Calculated properties

| Crystal | System | Functional | Remark | net Ir GPC at 100 °C [atoms/nm²] |
|---|---|---|---|---|
| thermal ALD of Ir on Ir(100) from Ir(EtCp)(chd), then H2 | doses: 10 Pa for 2 s then 100 Pa for 10 s, with 5 s purges, chd: 1,3-cyclohexadiene | a mean-field microkinetic model on optB88-vdW//rev-vdW-DF2 (worse than guessing on published processes) | this model missed its lab check; the model has no sink for the precursor's carbon, so any that stays limits growth; no growth of Ir; that may be false, as this functional puts deposition too far uphill | 0.00 |